Calculated properties

Q: What does r²SCAN+D4 give for AgInGa4Te3SSe4 [Cm]?
A: The ΔE_mix vs. P-42m AgInGa4S4Se4 and P-42m AgInGa4Te4Se4 is 4.074 meV/atom.